Simulation summary

MACE-MPA-0 (machine-learned potential) run on La₆O₆SeS₂ (No. 162) finished: shear modulus (VRH average) = 45.08 GPa, E_Hill = 116.7 GPa, single-crystal elastic constant C11 = 142.1 GPa, single-crystal elastic constant C12 = 66.42 GPa, single-crystal elastic constant C13 = 67.56 GPa, single-crystal elastic constant C33 = 167.4 GPa